{"formula": "CdMg2ZnS3Se", "sg": "Cm", "case": "+2.4% biaxial strain in the (001) plane", "xc": "r²SCAN", "lattice constant a [Å]": 8.300, "cell parameter along the b axis [Å]": 8.291, "length of lattice vector c [Å]": 5.479, "density ρ [g/cm³]": 3.537, "mean distance to the closest neighbouring atom [Å]": 2.432, "shortest S–neighbor distance in the first coordination shell [Å]": 2.376}
{"formula": "In3Ga2P3As2", "sg": "R3m", "case": "at 1 GPa", "xc": "GGA-PBEsol", "lattice constant a [Å]": 4.072, "length of lattice vector c [Å]": 50.08, "density ρ [g/cm³]": 5.034, "mean distance to the closest neighbouring atom [Å]": 2.477, "shortest In–neighbor distance in the first coordination shell [Å]": 2.513, "d_max from In to its first coordination shell [Å]": 2.557}
{"formula": "GeBi4Te7", "sg": "P-3m1", "case": "under uniaxial strain of -1.5% in the [1-100] direction", "xc": "rVV10", "lattice constant a [Å]": 4.413, "length of lattice vector c [Å]": 24.39, "density ρ [g/cm³]": 7.207, "mean distance to the closest neighbouring atom [Å]": 3.109, "shortest Te–neighbor distance in the first coordination shell [Å]": 3.059, "d_max from Te to its first coordination shell [Å]": 3.323, "lab value": "unstrained GeBi4Te7 (GeSb4Te7 type, trigonal, P-3m1): a = 4.36 Å; unstrained GeBi4Te7 (trigonal, P-3m1): density 7.638 g/cm³ (from X-ray cell)"}
{"formula": "Li2Eu2Hg", "sg": "P4/mbm", "xc": "PBE+U", "lattice constant a [Å]": 7.530, "length of lattice vector c [Å]": 5.218}
{"formula": "SnSi2O6", "sg": "C222", "xc": "GGA-PBEsol", "lattice constant a [Å]": 5.240, "cell parameter along the b axis [Å]": 9.543, "length of lattice vector c [Å]": 5.884, "density ρ [g/cm³]": 3.057, "mean distance to the closest neighbouring atom [Å]": 1.661, "shortest O–neighbor distance in the first coordination shell [Å]": 1.624}
{"formula": "Al3NSb2", "sg": "P3m1", "case": "(0001) in-plane biaxial strain of -3.6%", "xc": "GGA-PBE", "lattice constant a [Å]": 3.831, "length of lattice vector c [Å]": 10.32, "density ρ [g/cm³]": 4.284, "mean distance to the closest neighbouring atom [Å]": 2.291, "shortest N–neighbor distance in the first coordination shell [Å]": 1.873, "d_max from N to its first coordination shell [Å]": 1.873}
{"formula": "MnBi2Te4", "sg": "R-3m", "xc": "rev-vdW-DF2", "lattice constant a [Å]": 4.316, "length of lattice vector c [Å]": 41.12, "density ρ [g/cm³]": 7.382, "mean distance to the closest neighbouring atom [Å]": 2.994, "lab value": "a = 4.314, c = 40.741 Å"}
{"formula": "LuYSe2F2", "sg": "R-3m", "case": "(0001) in-plane biaxial strain of +1.6%", "xc": "GGA-PBE", "lattice constant a [Å]": 4.102, "length of lattice vector c [Å]": 26.55, "density ρ [g/cm³]": 5.922, "mean distance to the closest neighbouring atom [Å]": 2.603, "shortest F–neighbor distance in the first coordination shell [Å]": 2.385, "d_max from F to its first coordination shell [Å]": 2.435}